Within AM05, the (101) surface of Fe3Co4 (I4/mmm) (8.3 Å film) is found to have a mean density of states in a window of roughly ±0.2 eV centred on E_F of 0.875 states/eV per atom, a spin polarization P close to the Fermi level of -63.71 % and a largest single-site spin moment (m_max) of 3.040 μB.